Simulation summary

A Zn atom (bonded to 4 O; 2.50 Å from the defect) at an O vacancy holding two H (charge +2; as one H on metal and a hydroxyl; the missing O was bonded to 1 Ga and 3 Zn; nearest metals Ga at 1.7 Å, Zn at 2.1 Å, Zn at 2.1 Å, Zn at 2.3 Å and Zn at 3.4 Å) in amorphous Ga-Zn oxide (Ga:Zn = 1:5) was studied in LAK on r2SCAN geometries (remark: such values missed their lab check; a learned potential made the glass), where its quadrupole coupling C_Q of ⁶⁷Zn equals 27.6 MHz.

A loss peak (mostly the O-H stretch of OH bonded to Al) in the infrared difference spectrum (after less before, reacting groups only, field normal to the surface, 20 cm-1 line width) of the step O-H* + SiMe3(NMe2) → O-SiMe3* + HNMe2 on hydroxylated α-Al2O3(1-102), with 4.1 terminal OH and 4.1 bridging OH per nm² (1.2 nm² cell) was studied in r2SCAN+rVV10 (remark: such values missed their lab check in r2SCAN+rVV10; the product may have lower forms), where its harmonic wavenumber equals 3855 cm-1.

An isolated [001] nanowire with a diameter of 0.92 nm, made of hafnium disilicide (space group Cmcm) (wire stoichiometry Hf5Si10, 15 atoms in the 1D unit cell) was studied in r²SCAN, where its share of the bulk's bonds lost in the ideal cut (bonds of up to 3.23 Å) equals 28 % and its share of undercoordinated atoms in the ideal cut equals 73 %.

A C atom (in C3H8N; bonded to 3 H and C) of reacted Hf(NEtMe)4 (split into C9H24HfN3 (on Mo and O) and C3H8N (on Mo)) on half-monolayer (2×1) phase of O in triply coordinated sites on Mo(110) (adsorbed at a surface density of 0.55 × 10¹⁴ per cm²) was studied in r2SCAN ΔSCF on r2SCAN+rVV10 geometries (remark: not checked against measurements; other products may be lower), where its core-level C 1s binding-energy shift (relative to C bonded to 3 H and C in gaseous Hf(NEtMe)4, after adding the adsorbate-free surface's work function) equals -0.30 eV, its initial-state part of the C 1s shift (relative to C bonded to 3 H and C in gaseous Hf(NEtMe)4, after adding the adsorbate-free surface's work function) equals 1.32 eV and its final-state (screening) part of the C 1s shift (relative to C bonded to 3 H and C in gaseous Hf(NEtMe)4, after adding the adsorbate-free surface's work function) equals -1.62 eV.

the elementary step *CH3CH2I → *C2H5 + *I on Rh(111) in the presence of 1.9 adsorbed MeCp per nm² (surface cell area 1.57 nm²) was studied in r2SCAN+rVV10//rev-vdW-DF2 (remark: the same calculation in rev-vdW-DF2 missed its lab check on clean surfaces' barriers; the slab's lower magnetic state isn't used; the clean surface's cell may differ in width), where its energy of the transition state less that on the clean surface, both relative to the gas equals 0.19 eV.

Within r2SCAN+rVV10, the reaction O-H* + O-Sn(NMe2)3* → (O)2Sn(NMe2)2* + HNMe2 (later ligand exchange; following O-H* + Sn(NMe2)4 → O-Sn(NMe2)3* + HNMe2; the grafted Sn is bonded to one O of the surface) on Si(100)-(2×1), with one OH and one H on each dimer, and every OH on the same side of the row (1.18 nm² cell) (remark: its k-points omit Γ, so the gap may be too wide) is found to have a highest occupied level of the slab (before the step, relative to vacuum) of -4.22 eV and a lowest unoccupied level of the slab (before the step, relative to vacuum) of -2.69 eV.

gaseous SbO2Cl (name: chlorodioxoantimony) was studied in binary-encounter-Bethe (BEB) theory on Hartree-Fock orbitals with an ωB97M-V threshold (remark: this method missed its lab check), where its peak total electron-impact ionization cross section equals 8.82 Å².

Within HSE06 on r2SCAN geometries, a Ga atom (bonded to 4 O at 1.82 to 1.92 Å) (the lower in coupling of 2 such) in amorphous Ga-Zn-O with Ga:Zn = 1:2 (undefected host, quenched structure no. 6) (remark: such values missed their lab check; a learned potential made the glass) is found to have a quadrupole coupling C_Q of ⁷¹Ga of -14.8 MHz.